Calculated properties

r2SCAN predicts that Sr<sub>2</sub>MnTcO<sub>6</sub> [#148] has a net magnetic moment μ of 0.01 μB per atom.
r2SCAN predicts that MgH<sub>2</sub> [#194] has a density of 1.64 g/cm^3, an E<sub>compound</sub> − E<sub>competing</sub> phases of 245 meV atom⁻¹ and a cohesive energy E<sub>c</sub> of 2.15 eV atom⁻¹. When MgH2 (P42/mnm) is measured, the density is 1.44 g/cm³ and the cohesive energy is 658.3 kJ/mol, or 2.274 eV per atom (298 K).
HSE06 gives zinc blende MgTe a theoretical bandgap of 3.28 eV. Experiment gives it a band gap of 3.4 eV (zincblende, direct, low temperature).
HSEsol predicts that CsKP3 [Fmmm] has a net magnetic moment μ of 0.00 μB per atom.
PBE gives LiRh3 [Imm2] a density of 9.67 g/cm^3, an E<sub>compound</sub> − E<sub>competing</sub> phases of -43 meV atom⁻¹, a cohesive energy E<sub>c</sub> of 4.83 eV atom⁻¹ and a DOS at E<sub>F</sub> of 0.90 per eV per atom.
PBE0 predicts that KCOF3 [Pnma] has a volume of 14.7 Å3/atom.
HSEsol gives Rb2K2BeP2 [R-3m] a theoretical minimum vertical gap between the valence and conduction bands of 1.74 eV, a density of 2.29 g/cm^3 and an E<sub>compound</sub> − E<sub>competing</sub> phases of 0 meV atom⁻¹.
PBE gives Rb<sub>2</sub>FeCl<sub>6</sub> [#139] a theoretical bandgap of 0.00 eV.
r2SCAN predicts that GdY<sub>2</sub>As<sub>2</sub> [#71] has a net magnetic moment μ of 0.00 μB per atom.
r2SCAN+rVV10 gives spinel Co<sub>2</sub>TiO<sub>4</sub> [#227] a formation energy of -2.08 eV atom⁻¹. Experimentally, it has a formation enthalpy of -1447 kJ/mol (298 K).
HSE06+D3 gives As<sub>2</sub>Se<sub>2</sub>S [#14] a theoretical bandgap of 1.81 eV. When As2Se2S (amorphous) is measured, the optical gap is 1.62 eV (298 K, photon energy where absorption coefficient is about 8 cm-1, optical transmission).
r2SCAN gives Pt<sub>2</sub>B [#36] (NM calculation) a density of 16.71 g/cm^3, a cohesive energy E<sub>c</sub> of 6.10 eV atom⁻¹ and a DOS at E<sub>F</sub> of 0.291 per eV per atom.
r2SCAN+D4 predicts that (NS2F4)(AsF6) [P1] has a theoretical minimum vertical gap between the valence and conduction bands of 5.26 eV.
r2SCAN+U predicts that Na<sub>2</sub>CrO<sub>4</sub> [#227] has a net magnetic moment μ of 0.00 μB per atom.
r2SCAN predicts that LaRu3Zn2 [P6/mmm] (no spin) has a formation energy of -0.10 eV atom⁻¹.
PBE gives RbAu<sub>2</sub> [#227] a net magnetic moment μ of 0.00 μB per atom.
r2SCAN0 gives AlBO<sub>3</sub> [#60] a theoretical minimum vertical gap between the valence and conduction bands of 9.46 eV, a density of 3.61 g/cm^3 and an E<sub>compound</sub> − E<sub>competing</sub> phases of 54 meV atom⁻¹.
r2SCAN predicts that TlCr<sub>3</sub>S<sub>5</sub> [#12] has a volume of 19.2 Å3/atom.
r2SCAN+U gives In<sub>2</sub>V<sub>2</sub>O<sub>7</sub> [#5] a net magnetic moment μ of 0.18 μB per atom.
r2SCAN gives IrBeB [#186] a net magnetic moment μ of 0.00 μB per atom.
r2SCAN+rVV10 predicts that Ta3S2 [Aem2] has a formation energy of -0.89 eV atom⁻¹.
r2SCAN predicts that Be4Al5Mo3O16 [Pm] has a formation energy of -2.77 eV atom⁻¹.
PBE gives ZnMnFeF<sub>6</sub> [#12] a site magnetic moment (max.) of 4.16 Bohr magnetons, a magnetization of 0.51 T and an energy advantage of parallel spin alignment over the best alternative arrangement of -27 meV per magnetic atom.
r2SCAN predicts that MnSiN<sub>2</sub> [#122] has a site magnetic moment (max.) of 3.79 Bohr magnetons, a magnetization of 0.00 T and an energy advantage of parallel spin alignment over the best alternative arrangement of -351 meV per magnetic atom.
r2SCAN gives HfNiGa [#62] a net magnetic moment μ of 0.00 μB per atom.
r2SCAN gives Cs<sub>2</sub>Rb<sub>2</sub>Ni<sub>3</sub>In<sub>5</sub> [#164] a net magnetic moment μ of 0.00 μB per atom.
r2SCAN+U gives NaAgFe<sub>2</sub>O<sub>4</sub> [#194] a formation energy of -1.48 eV atom⁻¹.
r2SCAN+U gives AgNi(SO<sub>4</sub>)<sub>2</sub> [#2] a net magnetic moment μ of 0.08 μB per atom.
r2SCAN+rVV10 predicts that KTlCl2 [Fd-3m] has a density of 4.17 g/cm^3, an E<sub>compound</sub> − E<sub>competing</sub> phases of 21 meV atom⁻¹ and a cohesive energy E<sub>c</sub> of 3.21 eV atom⁻¹.
r2SCAN gives GdIr3 [R-3m] a formation energy of -0.61 eV atom⁻¹.
vdW-DF-cx predicts that TlTaSBr<sub>4</sub> [#5] has a net magnetic moment μ of 0.00 μB per atom.
spin-polarised G0W0 from HSE06 predicts that CaIrO3-type NaNiF<sub>3</sub> has an energy of the lowest unoccupied d state relative to the CBM (G0W0 on HSE06) of 0.71 eV.